First-principles data

crystal, case, functional, mean Bader charge of Zr [e], mean Bader charge of O [e]
polar orthorhombic (Pca21) ZrO2, (111) film at +3% biaxial strain, r2SCAN+rVV10, 2.69, -1.35